{"compound": "Nb5Co", "space_group": "P4/mmm", "method": "PBEsol+DMFT", "largest persistent d-electron local moment in the paramagnet [μB]": 0.386, "max. instantaneous d moment [μB]": 1.755, "mass enhancement factor": 1.234}
{"compound": "lithium triniobate", "space_group": "C2/c", "method": "PBEsol+DMFT", "largest persistent d-electron local moment in the paramagnet [μB]": 0.000, "max. instantaneous d moment [μB]": 1.360}
{"compound": "ZnMoTa2", "space_group": "P4/mmm", "method": "PBEsol+DMFT", "largest persistent d-electron local moment in the paramagnet [μB]": 0.051, "max. instantaneous d moment [μB]": 1.668, "mass enhancement factor": 1.017}
{"compound": "HgNi4Sb", "space_group": "C2/m", "method": "PBEsol+DMFT", "largest persistent d-electron local moment in the paramagnet [μB]": 0.125, "max. instantaneous d moment [μB]": 0.954, "mass enhancement factor": 1.556}